Simulation summary

Crystal  Symmetry  Method  Result
SrLaAgTe3  P21/m, No. 11  r²SCAN+rVV10 shifted to the HSE06 gap  calculated onset–gap separation (E_onset − E_gap) 0.79 eV; threshold energy for direct absorption of 10 per micrometer 2.78 eV; direct absorption coefficient at 589 nm 1.0 per μm; η_max of an ideal 0.5 μm thick solar cell (direct transitions only) 13.8 %
ordered TaRuSb0.5As0.5  Pm, No. 6  r²SCAN  volume 18 Å³/atom
BaCa2Ga2Ge2  Immm  r²SCAN  barium 5d density of states at the Fermi energy per eV per barium atom 0.47; calcium 3d density of states at the Fermi energy per eV per calcium atom 0.23; gallium 4s density of states at the Fermi energy per eV per gallium atom 0.025; gallium 4p density of states at the Fermi energy per eV per gallium atom 0.21; germanium 4s density of states at the Fermi energy per eV per germanium atom 0.001; germanium 4p density of states at the Fermi energy per eV per germanium atom 0.17
ordered BeBr1.5Cl0.5  Cm, No. 8  r²SCAN+rVV10  incompressibility 12 GPa
Na2PbNp3S8  R3m  r²SCAN+rVV10  magnetic moment per atom 0.0 Bohr magnetons per atom
AgGaI4  I-4, No. 82  HSE06  calculated band-gap energy 3.3 eV
Ba4CaSb3O12  Im-3m, No. 229  r²SCAN  optical dielectric constant (real part, 633 nm) 3.3; imaginary part of the relative permittivity at 633 nm 0.13
Mg6Ag5Au  Cmmm, No. 65  r²SCAN  silver 4d density of states at the Fermi energy per eV per silver atom 0.024; gold 5d density of states at the Fermi energy per eV per gold atom 0.039
Y6Ge2PTe3  C2/m, No. 12  r²SCAN+rVV10  germanium electric field gradient (Vzz) 0.88 ×10²¹ V/m²; ηQ(Ge) 0.57; magnitude of the Ge quadrupole coupling constant 4.17 MHz; position of the highest-frequency peak in the germanium NQR spectrum 0.677 MHz; phosphorus electric field gradient (Vzz) -0.58 ×10²¹ V/m²; ηQ(P) 0.37
CaSnP  P4/nmm, No. 129  r²SCAN+rVV10  λ_dip (reflectance) 690 nm; reflectance at the dip 29 %
C16H12CdCl2N4O2  C2/c, No. 15  r²SCAN+rVV10  elastic modulus c44 3.3 GPa; elastic modulus c55 5.3 GPa; elastic modulus c66 8.3 GPa; elastic modulus c15 5.1 GPa; elastic modulus c25 1.0 GPa; elastic modulus c35 3.0 GPa
Fe2ZnAl3  P4/mmm, No. 123  r²SCAN  iron 3d density of states at the Fermi energy per eV per iron atom 0.70; zinc 3d density of states at the Fermi energy per eV per zinc atom 0.013; aluminum 3p density of states at the Fermi energy per eV per aluminum atom 0.17
CoPd  R-3m  r²SCAN  interband ε2 at 3 eV 11; interband ε2 at 5 eV 5.1
UO2(HSO4)2  P21/c, No. 14  r²SCAN  b-axis hole effective mass 17 m0; effective mass of holes at 9° to the a-axis 21 m0; hole effective mass at 9° from the normal to the ab plane 30 m0
MgBeSn2As4  I-4  r²SCAN+rVV10  in-plane electron effective mass m*ab 0.17 m0; conduction-band effective mass along c 0.29 m0
YPd4Si  Cmmm, No. 65  r²SCAN  modulus of rigidity (G) 44.0 GPa; Young's modulus 121 GPa; Poisson ratio 0.37; mass density 8.88 g/cm^3; hydrostatic bulk modulus 155 GPa; A^U 1.7